DFT results

Crystal & Space group & System & Functional & Remark & Formation energy [eV per atom] \\
\hline
tetragonal ordered Mg$_{0.4}$Zn$_{0.6}$O & I$\bar{4}$m2 & - & DFT (r2SCAN) & doubtful: it includes the strain energy of another functional's geometry & -2.1 \\
tetragonal Co$_2$NiPt & I4/mmm & - & DFT (PBE) & doubtful: it includes the strain energy of another functional's geometry & 0.0 \\
monoclinic HfSnS$_4$ & Pc & - & MACE-MPA-0 (machine-learned potential) & - & -0.8 \\
CoPtCu4 & R-3m & - & WC & doubtful: it includes the strain energy of another functional's geometry & 0.5 \\
monoclinic Ag$_6$S$_2$HCl & C2 & - & DFT (PBEsol) & - & -0.1 \\
orthorhombic ordered PbS$_{0.8}$Se$_{0.2}$ & Immm & - & DFT (PBEsol) & doubtful: it includes the strain energy of another functional's geometry & -0.5 \\
hexagonal Ni$_2$In & - & - & DFT (PBEsol) & - & -0.1 \\
trigonal ZrTa$_2$C$_3$ & P$\bar{3}$m1 & - & DFT (PBE) & doubtful: it includes the strain energy of another functional's geometry & -0.8 \\
Ge9Si7 & Pm & - & WC & doubtful: it includes the strain energy of another functional's geometry & 0.0 \\
trigonal HfSi$_4$C$_3$Ge$_2$ & P3m1 & - & DFT (PBE) & doubtful: it includes the strain energy of another functional's geometry & 0.0 \\
tetragonal BaPbSn$_2$O$_6$ & P4/mmm & - & DFT (PBE) & - & -1.7 \\
tetragonal TaMoN$_2$ & P4/mmm & - & MACE-MPA-0 (machine-learned potential) & - & -0.5 \\
WReS$_4$ & - & atomically thin sheet & DFT-LDA & doubtful: it includes the strain energy of another functional's geometry & -0.7 \\
Ta5Al2C3 & R-3m & - & DFT (PBE) & - & -0.6 \\
LiBiO2 & P4mm & - & DFT (PBE) & doubtful: it includes the strain energy of another functional's geometry & -1.4 \\
orthorhombic ordered HgS$_{0.5}$Te$_{0.5}$ & Pmmn & - & DFT (PBEsol) & - & -0.1 \\
tetragonal VNb$_2$CN$_2$ & I4mm & - & DFT-LDA & doubtful: it includes the strain energy of another functional's geometry & -1.1 \\
orthorhombic B$_6$N$_5$Sb & Amm2 & - & PBE+D3(BJ) & - & -0.3 \\
trigonal NbW$_3$S$_4$Se$_4$ & P3m1 & - & DFT-LDA & doubtful: it includes the strain energy of another functional's geometry & -0.8 \\
hexagonal Mn$_3$Pd$_3$AsP$_2$ & P$\bar{6}$2m & - & optB88-vdW & doubtful: it includes the strain energy of another functional's geometry & -0.2 \\
cubic BaLaRu$_2$O$_6$ & Fm$\bar{3}$m & - & DFT (PBE) & - & -1.9 \\
orthorhombic GeWO$_5$ & Amm2 & - & DFT (PBE) & doubtful: it includes the strain energy of another functional's geometry & -1.6 \\
hexagonal Sc$_2$CdSnO$_6$ & P$\bar{6}$m2 & - & MACE-MPA-0+D3(BJ) (machine-learned potential) & - & -2.4 \\
trigonal IrCoNiAl$_3$ & P3m1 & - & DFT (PBE) & - & -0.7 \\
orthorhombic HoMn$_2$Fe$_4$Cd$_6$ & Immm & - & DFT (PBE) & - & 0.2 \\
BaCrSiO5 & C2/c & - & PBE+U & - & -2.8 \\
tetragonal Sr$_3$NbTi$_2$O$_9$ & P4/mmm & - & SevenNet-l3i5 (machine-learned potential) & - & -3.0 \\
MnHI & P63/mmc & - & BLYP & doubtful: it includes the strain energy of another functional's geometry & -0.1 \\
PbSn2C3 & P3m1 & - & DFT (PBEsol) & - & 1.0 \\
CdSnO2 & P21/m & - & PBE+D3(BJ) & - & -1.1 \\
Ca2ZrSnO6 & Pmm2 & - & DFT (PBE) & - & -2.7 \\
Cd2Hg3Zn3S8 & P3m1 & - & PET-OMAD-S (machine-learned potential) & - & -0.5 \\